Computed values

Task: estimate the DFT-r2SCAN result for Ni2FeTa (space group P4/mmm).
Answer: reflectance (450 nm) 57 %, reflectance (550 nm) 62 %, reflectance (633 nm) 57 % and reflectance (650 nm) 56 %

Q: What does DFT-r2SCAN give for IrSnAuSe3 (space group Cmcm)?
A: The reflectance (450 nm) is 41 %, the reflectance (550 nm) is 44 %, the reflectance (633 nm) is 46 % and the reflectance (650 nm) is 46 %.

Task: estimate the DFT-r2SCAN result for Ir2NiCoLa8 (space group Cmmm).
Answer: reflectance (450 nm) 41 %, reflectance (550 nm) 50 %, reflectance (633 nm) 60 % and reflectance (650 nm) 60 %

Task: estimate the DFT-r2SCAN result for Cu3LaSr (space group Cmcm).
Answer: reflectance (450 nm) 47 %, reflectance (550 nm) 56 %, reflectance (633 nm) 68 % and reflectance (650 nm) 69 %